First-principles data

InTe-II
functional: DFT-PBE
TO phonon at Γ: 77.0 cm⁻¹

rock-salt KCl (Fm-3m)
functional: HSE06+D3
TO phonon at Γ: 155 cm⁻¹
expt.: zone-centre TO phonon = 143 cm⁻¹ (table mostly at 300 K)